DFT results

Q: What does r2SCAN+U give for Bi2Co2O7 (Fd-3m)?
A: The position of the reflectivity dip is 520 nm and the reflectivity at the dip wavelength is 19 %.

Task: estimate the r2SCAN+rVV10 result for In2Bi (P63/mmc).
Answer: position of the reflectivity dip 650 nm and reflectivity at the dip wavelength 74 %

Q: What does r²SCAN give for hexagonal GaAg2Y (P63/mmc)?
A: The position of the reflectivity dip is 690 nm and the reflectivity at the dip wavelength is 33 %.

Task: estimate the r²SCAN result for orthorhombic Ir2GeSi (Pmn21).
Answer: position of the reflectivity dip 670 nm and reflectivity at the dip wavelength 34 %

Q: What does r²SCAN give for Sc5PdPt4 (P4/mmm)?
A: The position of the reflectivity dip is 440 nm and the reflectivity at the dip wavelength is 14 %.

Q: What does r²SCAN give for cubic In4Rh4Ba3 (I-43m)?
A: The position of the reflectivity dip is 400 nm and the reflectivity at the dip wavelength is 39 %.

Q: What does r²SCAN give for tetragonal CuTa2 (I4/mmm)?
A: The position of the reflectivity dip is 490 nm and the reflectivity at the dip wavelength is 51 %.

Task: estimate the r²SCAN result for hexagonal Ni3Hf (P63/mmc).
Answer: position of the reflectivity dip 480 nm and reflectivity at the dip wavelength 57 %

Task: estimate the r²SCAN result for rhombohedral Zn2Ag5Mg5 (R-3m).
Answer: position of the reflectivity dip 580 nm and reflectivity at the dip wavelength 57 %

Q: What does r²SCAN give for tetragonal Al4Ga3Ca (P4/mmm)?
A: The position of the reflectivity dip is 540 nm and the reflectivity at the dip wavelength is 60 %.

Q: What does r2SCAN+rVV10 give for La2YCBi (P4/mmm)?
A: The position of the reflectivity dip is 560 nm and the reflectivity at the dip wavelength is 26 %.

Task: estimate the r²SCAN result for monoclinic Zn2Ag5Ca4 (P2/m).
Answer: position of the reflectivity dip 670 nm and reflectivity at the dip wavelength 68 %

Q: What does r²SCAN give for hexagonal iron tetraboride (P63/mmc)?
A: The position of the reflectivity dip is 410 nm and the reflectivity at the dip wavelength is 31 %.

Task: estimate the r²SCAN result for BaSrPd2 (Amm2).
Answer: position of the reflectivity dip 620 nm and reflectivity at the dip wavelength 40 %

Q: What does r²SCAN give for tetragonal Zn2PdNb (P4/mmm)?
A: The position of the reflectivity dip is 520 nm and the reflectivity at the dip wavelength is 41 %.

Q: What does r²SCAN give for rhombohedral Pt6LaCa8 (R-3)?
A: The position of the reflectivity dip is 570 nm and the reflectivity at the dip wavelength is 28 %.